DFT results

We ran PET-OMat-S (machine-learned potential) on Al2 As2 Ga1 Sb1 [I-4m2] (under uniaxial strain of +2.25% in the [100] direction) and found that its average κ_L at 300 K is 24.59 W m⁻¹ K⁻¹, its κ_L perpendicular to c at 300 K is 27.58 W m⁻¹ K⁻¹ and its directionally averaged lattice thermal conductivity at 300 K without isotope scattering is 24.95 W m⁻¹ K⁻¹.
When GeSiC2 [P-4m2] (+1.2% biaxial strain in the (001) plane) is calculated with PET-OMAD-S (machine-learned potential), the average κ_L at 300 K is 198.9 W m⁻¹ K⁻¹, the κ_L perpendicular to c at 300 K is 211.7 W m⁻¹ K⁻¹, the c-axis phonon thermal conductivity κ_ph at T = 300 K is 173.2 W m⁻¹ K⁻¹ and the directionally averaged lattice thermal conductivity at 300 K without isotope scattering is 309.9 W m⁻¹ K⁻¹.